Relaxed structures from a DFT study of P on N's site next to interstitial Li in GaN (P63mc)

They can include metastable forms and reference structures, such as a clean host or a free molecule. Learned potentials proposed many of the starting structures, and made any amorphous part.

A periodic cell (Ga78LiN77P, charge +1), relaxed in HSE06:
157
Lattice="11.1469 -2.7582 5.178 -1.5924 -8.2745 10.356 6.3697 -5.5163 -10.356" pbc="T T T"
N 7.958 -6.433 -8.4
Ga 6.361 -7.356 -7.777
N 6.363 -7.353 -5.832
N 9.57 -7.363 -5.829
N 12.737 -7.358 -5.805
N 4.767 -4.604 -5.831
Ga 6.376 -9.179 -5.178
Ga 9.545 -9.19 -5.162
Ga 7.965 -6.458 -5.235
Ga 4.78 -6.433 -5.182
Ga 11.146 -6.432 -5.178
N 7.966 -6.48 -3.297
N 6.329 -3.652 -3.297
N 6.371 -9.191 -3.225
N 9.558 -9.203 -3.221
N 12.741 -9.191 -3.221
N 15.918 -9.196 -3.227
N 4.777 -6.434 -3.217
N 11.148 -6.429 -3.225
N 3.175 -3.673 -3.227
Ga 7.961 -4.596 -2.861
Ga 4.78 -10.106 -2.592
Ga 7.961 -10.112 -2.59
Ga 11.154 -10.119 -2.591
Ga 14.331 -10.114 -2.584
Ga 6.376 -7.355 -2.601
Ga 9.564 -7.362 -2.614
Ga 12.739 -7.351 -2.586
Ga 15.912 -7.361 -2.599
Ga 4.771 -4.588 -2.603
N 3.136 -7.38 -0.661
N 9.633 -7.448 -0.657
N 6.364 -12.87 -0.635
N 4.755 -10.134 -0.64
N 7.957 -10.111 -0.635
N 11.177 -10.143 -0.643
N 14.337 -10.111 -0.632
N 6.331 -7.41 -0.627
N 12.748 -7.354 -0.635
N 4.702 -4.596 -0.628
P 7.95 -4.602 -0.632
N 11.229 -4.588 -0.635
N 3.177 -1.834 -0.634
Ga 4.692 -6.481 -0.07
Ga 4.77 -11.962 0.007
Ga 11.162 -11.967 -0.005
Ga 7.948 -11.944 0
Ga 14.337 -11.949 -0.005
Ga 9.593 -9.266 -0.003
Ga 6.339 -9.242 -0.001
Ga 12.746 -9.193 -0.007
Ga 8.034 -6.73 0.026
Ga 11.167 -6.429 0.001
Ga 14.337 -6.433 -0.005
Ga 3.118 -3.673 0.001
Ga 6.147 -3.47 0.026
Ga 1.588 -0.913 0.007
Li 6.413 -5.493 1.181
N 9.554 -14.714 1.946
N 11.15 -11.957 1.945
N 14.329 -11.959 1.948
N 3.19 -9.183 1.941
N 6.365 -9.22 1.95
N 9.555 -9.197 1.947
N 12.731 -9.192 1.945
N 1.602 -6.43 1.946
N 4.814 -6.414 1.93
N 4.771 -11.958 1.956
N 7.963 -11.957 1.951
N 7.926 -6.464 1.994
N 11.133 -6.429 1.954
N 3.155 -3.67 1.954
N 6.328 -3.695 1.995
N 9.621 -3.641 2.024
Ga 6.367 -12.87 2.585
Ga 9.561 -12.873 2.578
Ga 12.737 -12.876 2.584
Ga 4.766 -10.123 2.581
Ga 7.968 -10.122 2.581
Ga 11.148 -10.12 2.587
Ga 14.317 -10.12 2.561
Ga 9.562 -7.368 2.61
Ga 12.731 -7.356 2.58
Ga 3.191 -7.348 2.578
Ga 1.569 -4.595 2.595
Ga 8.039 -4.554 2.63
Ga 11.192 -4.6 2.622
Ga 3.18 -1.83 2.583
Ga 6.365 -1.828 2.612
Ga 6.352 -7.438 2.664
Ga 4.696 -4.571 2.663
N 6.372 -12.868 4.54
N 9.568 -12.879 4.521
N 12.73 -12.881 4.535
N 1.629 -10.113 4.534
N 4.785 -10.099 4.525
N 7.966 -10.101 4.524
N 11.134 -10.118 4.536
N 9.544 -7.356 4.549
N 12.703 -7.361 4.533
N 3.195 -7.345 4.528
N 1.594 -4.589 4.543
N 14.324 -15.626 4.562
N 6.362 -7.367 4.579
N 4.769 -4.602 4.578
N 7.965 -4.596 4.553
N 11.151 -4.6 4.563
Ga 4.752 -11.939 5.121
Ga 7.989 -11.94 5.125
Ga 12.732 -14.709 5.187
Ga 11.146 -11.955 5.175
Ga 14.314 -11.972 5.17
Ga 3.201 -9.183 5.17
Ga 6.377 -9.213 5.193
Ga 9.552 -9.196 5.182
Ga 12.711 -9.195 5.173
Ga 1.605 -6.426 5.176
Ga 4.772 -6.442 5.202
Ga 7.959 -6.438 5.189
Ga 11.129 -6.438 5.186
Ga 6.369 -3.675 5.189
Ga 9.56 -3.674 5.188
N 12.735 -14.704 7.132
N 8.001 -11.933 7.061
N 11.156 -11.947 7.125
N 3.185 -9.181 7.121
N 6.381 -9.204 7.14
N 9.564 -9.19 7.131
N 1.596 -6.43 7.127
N 4.782 -6.443 7.141
N 7.959 -6.435 7.135
N 11.138 -6.435 7.13
Ga 4.774 -10.102 7.741
Ga 9.561 -12.862 7.763
Ga 12.744 -12.866 7.763
Ga 1.604 -10.109 7.765
Ga 7.979 -10.12 7.768
Ga 11.155 -10.112 7.766
Ga 6.375 -7.362 7.771
Ga 9.551 -7.353 7.768
Ga 0.008 -7.349 7.768
Ga 3.182 -7.347 7.767
N 8.015 -10.055 9.724
N 11.167 -10.103 9.719
N 4.735 -10 9.699
N 6.383 -7.36 9.72
N 3.171 -7.318 9.716
N 9.569 -7.328 9.717
Ga 11.211 -11.942 10.357
Ga 8.174 -11.836 10.448
Ga 6.39 -9.189 10.358
Ga 3.141 -9.129 10.354
Ga 9.596 -9.147 10.358
N 11.166 -11.945 12.311
N 6.369 -9.209 12.312
N 9.568 -9.181 12.311
Ga 7.981 -10.075 12.978

A periodic cell (Ga78LiN77P, charge +1), relaxed in DD-r2SCAN (18.4% exact exchange):
157
Lattice="11.0986 -2.7462 5.1569 -1.5855 -8.2385 10.3138 6.342 -5.4924 -10.3138" pbc="T T T"
N 7.921 -6.406 -8.365
Ga 6.331 -7.325 -7.744
N 6.333 -7.322 -5.807
N 9.526 -7.332 -5.804
N 12.679 -7.327 -5.78
N 4.743 -4.585 -5.806
Ga 6.346 -9.14 -5.155
Ga 4.757 -6.407 -5.159
Ga 7.928 -6.431 -5.213
Ga 11.095 -6.405 -5.155
Ga 9.501 -9.151 -5.14
N 7.93 -6.453 -3.283
N 6.298 -3.637 -3.283
N 6.341 -9.152 -3.211
N 9.514 -9.165 -3.207
N 12.683 -9.152 -3.206
N 15.846 -9.158 -3.213
N 4.754 -6.407 -3.202
N 11.097 -6.402 -3.211
N 3.159 -3.659 -3.213
Ga 7.924 -4.577 -2.848
Ga 4.757 -10.063 -2.58
Ga 7.924 -10.069 -2.578
Ga 11.103 -10.077 -2.579
Ga 14.266 -10.071 -2.571
Ga 6.346 -7.324 -2.589
Ga 9.52 -7.332 -2.602
Ga 12.681 -7.32 -2.574
Ga 15.841 -7.33 -2.587
Ga 4.748 -4.569 -2.591
N 9.589 -7.417 -0.653
N 3.119 -7.35 -0.658
N 6.334 -12.815 -0.631
N 4.732 -10.091 -0.636
N 7.92 -10.068 -0.631
N 11.126 -10.101 -0.64
N 14.273 -10.068 -0.628
N 6.301 -7.378 -0.623
N 12.691 -7.323 -0.632
N 4.68 -4.577 -0.624
P 7.915 -4.582 -0.63
N 11.179 -4.569 -0.632
N 3.16 -1.827 -0.63
Ga 4.667 -6.455 -0.069
Ga 4.747 -11.911 0.008
Ga 7.911 -11.893 0.001
Ga 11.112 -11.917 -0.004
Ga 14.273 -11.898 -0.003
Ga 6.309 -9.203 0.001
Ga 9.549 -9.227 -0.002
Ga 12.688 -9.154 -0.006
Ga 7.997 -6.7 0.027
Ga 11.116 -6.402 0.002
Ga 14.272 -6.406 -0.003
Ga 3.102 -3.659 0.002
Ga 6.12 -3.456 0.027
Ga 1.578 -0.91 0.008
Li 6.381 -5.471 1.174
N 9.51 -14.652 1.939
N 4.748 -11.907 1.949
N 7.926 -11.906 1.944
N 11.099 -11.906 1.938
N 14.265 -11.908 1.94
N 6.335 -9.181 1.943
N 9.512 -9.158 1.94
N 12.673 -9.153 1.938
N 3.174 -9.145 1.934
N 1.592 -6.403 1.939
N 4.789 -6.388 1.923
N 11.082 -6.402 1.947
N 3.138 -3.655 1.947
N 7.89 -6.437 1.988
N 6.298 -3.68 1.988
N 9.576 -3.626 2.017
Ga 6.337 -12.815 2.576
Ga 9.517 -12.819 2.569
Ga 12.679 -12.822 2.575
Ga 4.743 -10.08 2.572
Ga 7.931 -10.079 2.571
Ga 11.097 -10.077 2.577
Ga 14.252 -10.077 2.551
Ga 3.174 -7.318 2.568
Ga 9.518 -7.337 2.601
Ga 12.673 -7.326 2.571
Ga 1.56 -4.576 2.586
Ga 11.14 -4.582 2.612
Ga 8 -4.536 2.622
Ga 3.164 -1.824 2.574
Ga 6.335 -1.821 2.603
Ga 6.321 -7.407 2.655
Ga 4.673 -4.553 2.654
N 14.259 -15.56 4.544
N 6.342 -12.813 4.522
N 9.524 -12.824 4.504
N 12.672 -12.826 4.517
N 1.62 -10.07 4.517
N 4.762 -10.056 4.507
N 7.929 -10.058 4.506
N 11.083 -10.076 4.519
N 3.179 -7.314 4.51
N 9.5 -7.325 4.532
N 12.646 -7.33 4.515
N 1.584 -4.57 4.525
N 7.928 -4.577 4.537
N 11.1 -4.582 4.545
N 6.332 -7.336 4.562
N 4.746 -4.583 4.561
Ga 4.729 -11.889 5.101
Ga 7.953 -11.889 5.105
Ga 12.674 -14.646 5.168
Ga 11.095 -11.904 5.155
Ga 14.249 -11.922 5.15
Ga 6.347 -9.174 5.174
Ga 9.508 -9.157 5.163
Ga 12.652 -9.156 5.153
Ga 3.185 -9.145 5.151
Ga 1.596 -6.399 5.156
Ga 4.749 -6.415 5.183
Ga 7.922 -6.411 5.17
Ga 11.079 -6.411 5.166
Ga 6.339 -3.66 5.17
Ga 9.516 -3.659 5.168
N 7.965 -11.882 7.032
N 12.677 -14.641 7.104
N 11.105 -11.896 7.097
N 6.351 -9.166 7.112
N 9.52 -9.151 7.103
N 3.169 -9.142 7.093
N 1.586 -6.403 7.099
N 4.758 -6.416 7.114
N 7.922 -6.408 7.108
N 11.087 -6.408 7.102
Ga 9.518 -12.807 7.732
Ga 12.686 -12.811 7.733
Ga 1.594 -10.067 7.735
Ga 4.751 -10.059 7.711
Ga 7.942 -10.077 7.738
Ga 11.104 -10.069 7.735
Ga 0.005 -7.318 7.738
Ga 3.166 -7.316 7.737
Ga 6.345 -7.331 7.741
Ga 9.508 -7.322 7.738
N 11.117 -10.061 9.68
N 4.712 -9.958 9.66
N 7.978 -10.011 9.685
N 3.154 -7.287 9.677
N 6.353 -7.329 9.682
N 9.525 -7.297 9.678
Ga 11.16 -11.891 10.316
Ga 3.125 -9.09 10.313
Ga 6.36 -9.15 10.317
Ga 9.553 -9.108 10.317
Ga 8.136 -11.785 10.407
N 11.115 -11.895 12.262
N 6.339 -9.17 12.262
N 9.524 -9.143 12.262
Ga 7.944 -10.032 12.926

A periodic cell (Ga78LiN77P, charge +1), relaxed in r2SCAN:
157
Lattice="11.1433 -2.7573 5.1844 -1.5919 -8.2718 10.3687 6.3676 -5.5145 -10.3687" pbc="T T T"
N 7.953 -6.432 -8.411
Ga 6.356 -7.354 -7.784
N 6.358 -7.351 -5.839
N 9.564 -7.362 -5.836
N 12.731 -7.356 -5.812
N 4.763 -4.604 -5.838
Ga 6.371 -9.177 -5.182
Ga 9.539 -9.188 -5.166
Ga 7.96 -6.457 -5.239
Ga 4.776 -6.432 -5.186
Ga 11.14 -6.431 -5.182
N 7.961 -6.479 -3.301
N 6.324 -3.652 -3.301
N 6.367 -9.189 -3.229
N 9.552 -9.202 -3.225
N 12.734 -9.189 -3.225
N 15.91 -9.195 -3.231
N 4.773 -6.433 -3.221
N 11.142 -6.428 -3.229
N 3.171 -3.673 -3.231
Ga 7.956 -4.595 -2.857
Ga 4.776 -10.103 -2.593
Ga 7.956 -10.11 -2.591
Ga 11.148 -10.117 -2.592
Ga 14.324 -10.111 -2.584
Ga 6.371 -7.354 -2.602
Ga 9.558 -7.361 -2.616
Ga 15.905 -7.36 -2.599
Ga 12.733 -7.349 -2.587
Ga 4.767 -4.588 -2.604
N 3.131 -7.38 -0.662
N 9.629 -7.447 -0.658
N 6.359 -12.867 -0.636
N 4.751 -10.131 -0.641
N 7.952 -10.109 -0.636
N 11.171 -10.141 -0.644
N 14.33 -10.109 -0.633
N 6.327 -7.408 -0.628
N 12.742 -7.353 -0.636
N 4.698 -4.595 -0.629
P 7.947 -4.601 -0.633
N 11.224 -4.588 -0.636
N 3.173 -1.834 -0.635
Ga 4.685 -6.481 -0.068
Ga 4.766 -11.959 0.009
Ga 11.156 -11.965 -0.003
Ga 7.943 -11.941 0.002
Ga 14.33 -11.946 -0.002
Ga 9.587 -9.265 -0.001
Ga 6.335 -9.24 0.002
Ga 12.739 -9.191 -0.005
Ga 8.03 -6.725 0.026
Ga 11.161 -6.428 0.004
Ga 14.33 -6.432 -0.003
Ga 3.114 -3.673 0.003
Ga 6.147 -3.47 0.026
Ga 1.585 -0.913 0.009
Li 6.407 -5.493 1.184
N 9.548 -14.71 1.948
N 11.144 -11.954 1.948
N 14.322 -11.956 1.95
N 3.186 -9.182 1.944
N 9.55 -9.196 1.949
N 12.725 -9.19 1.947
N 1.598 -6.429 1.948
N 4.808 -6.414 1.933
N 4.767 -11.955 1.958
N 7.958 -11.954 1.953
N 6.361 -9.219 1.952
N 7.922 -6.464 1.998
N 11.127 -6.428 1.957
N 3.15 -3.67 1.956
N 6.323 -3.694 1.998
N 9.616 -3.641 2.026
Ga 6.363 -12.866 2.59
Ga 9.555 -12.87 2.584
Ga 12.73 -12.873 2.59
Ga 4.762 -10.121 2.587
Ga 7.964 -10.12 2.586
Ga 11.142 -10.118 2.592
Ga 14.31 -10.118 2.566
Ga 9.556 -7.366 2.615
Ga 12.725 -7.355 2.586
Ga 3.187 -7.347 2.583
Ga 1.566 -4.595 2.601
Ga 8.034 -4.553 2.638
Ga 11.186 -4.6 2.627
Ga 3.177 -1.83 2.588
Ga 6.361 -1.828 2.617
Ga 6.347 -7.438 2.671
Ga 4.69 -4.57 2.67
N 6.368 -12.864 4.544
N 9.562 -12.876 4.527
N 12.723 -12.878 4.54
N 1.626 -10.111 4.54
N 4.782 -10.097 4.53
N 7.961 -10.098 4.53
N 11.128 -10.116 4.542
N 12.697 -7.36 4.539
N 3.192 -7.344 4.534
N 1.59 -4.589 4.548
N 14.317 -15.622 4.567
N 6.357 -7.366 4.586
N 9.539 -7.355 4.555
N 4.765 -4.601 4.585
N 7.96 -4.595 4.56
N 11.145 -4.6 4.568
Ga 4.749 -11.937 5.129
Ga 7.984 -11.937 5.134
Ga 12.725 -14.705 5.196
Ga 11.14 -11.952 5.183
Ga 14.307 -11.97 5.179
Ga 3.197 -9.182 5.179
Ga 6.373 -9.212 5.202
Ga 9.547 -9.194 5.191
Ga 12.703 -9.193 5.182
Ga 1.602 -6.425 5.185
Ga 4.768 -6.441 5.211
Ga 7.954 -6.438 5.198
Ga 11.123 -6.437 5.195
Ga 6.364 -3.674 5.198
Ga 9.554 -3.674 5.197
N 12.728 -14.7 7.141
N 7.996 -11.93 7.07
N 11.15 -11.944 7.134
N 3.182 -9.179 7.13
N 6.377 -9.203 7.149
N 9.558 -9.188 7.14
N 1.593 -6.429 7.136
N 7.954 -6.434 7.144
N 11.131 -6.434 7.139
N 4.777 -6.442 7.15
Ga 9.556 -12.859 7.774
Ga 12.737 -12.863 7.775
Ga 1.601 -10.107 7.777
Ga 4.77 -10.1 7.752
Ga 7.974 -10.117 7.78
Ga 11.149 -10.11 7.777
Ga 6.37 -7.361 7.783
Ga 9.546 -7.352 7.78
Ga 0.005 -7.347 7.78
Ga 3.179 -7.346 7.779
N 8.01 -10.052 9.736
N 11.161 -10.101 9.731
N 4.732 -9.997 9.71
N 6.379 -7.359 9.732
N 3.167 -7.316 9.728
N 9.564 -7.326 9.729
Ga 11.205 -11.939 10.372
Ga 6.386 -9.187 10.373
Ga 3.137 -9.128 10.369
Ga 9.591 -9.145 10.373
Ga 8.167 -11.834 10.462
N 11.16 -11.943 12.326
N 6.365 -9.207 12.327
N 9.562 -9.179 12.326
Ga 7.976 -10.072 12.996
